We ran DFT-LDA on ScNiAs [F-43m, No. 216] and found that its calculated Eg is 0.51 eV.